Q: What does PBEsol on HSE06 geometries give for the C_O-Y_Zr complex in monoclinic zirconia (charge 0, spin 1/2, on the O site with 3 Zr at a mean 2.09 Å, about C1 symmetry, nucleus: Zr with 7 O at 2.07 to 2.26 Å, 3.12 Å from the atom with the most spin) (remark: the isotropic part lacks core polarization)?
A: The ⁹¹Zr dipolar hyperfine term T (A∥ = a_iso + 2T) is -1.19 MHz.